Computed values

Crystal & Symmetry & Theory & Result \\
\hline
K2AmCl8 & C2/m & HSE06 & computed E_g^dir 1.84 eV \\
Li2 Np1 S4 Sc1 & P2/m, #10 & r2SCAN & cell volume per atom 20 Å³ per atom \\
Hf4 N2 S1 Zn1 & P6̄m2, #187 & r2SCAN & cell volume per atom 15 Å³ per atom \\
Ce2 La1 Na3 Se6 & C2/m, #12 & r²SCAN+rVV10 shifted to the HSE06 gap & direct absorption onset at α = 1 μm⁻¹ 3.12 eV; computed blueshift of the absorption onset from the bandgap 0.25 eV; direct absorption onset at α = 10 μm⁻¹ 4.98 eV; direct optical absorption coefficient α at λ = 589 nm 0.00 per μm; η_max of an ideal 0.5 μm thick solar cell (direct transitions only) 2.1 % \\
La2 Pd6 Zn1 & P3̄m1, #164 & r2SCAN & L* (CIELAB colour) 76; a* value 0.00; CIE b* -1; colour coordinate C* (CIELAB) 1 \\
Si6 Ti2 V1 & C222, #21 & r2SCAN & computed electronic band gap 0.0 eV \\
NaMoSi2O6 & C2/c & r²SCAN+U & m_h* along [101] 2.6 m₀ \\
Ga3 In1 Zn3 & P6₃/mmc, #194 & r2SCAN & L* (CIELAB colour) 94; a* value 0.00; CIE b* 0.00; colour coordinate C* (CIELAB) 0.00 \\
Rb4CeDy3S8 & R-3m & r²SCAN+rVV10 & splitting between the top valence band and the next same-spin band 2.02 eV; depth of the opposite-spin valence-band top below the VBM 1.99 eV \\
Ag4 F2 Se1 & Fdd2, #43 & r2SCAN & Fermi-level density of states 0.009 per eV per atom \\
Li4FeO(PO4)2 & C2/m & r²SCAN+U & mean Li Bader volume 3.2 Å³; mean Fe Bader volume 6.7 Å³; mean P Bader volume 2.9 Å³; mean O Bader volume 15.4 Å³ \\
Ni1 O5 Te2 & Pnma, #62 & r²SCAN+U & mean Ni spin moment together with the spin it induces in its surroundings 2 μB \\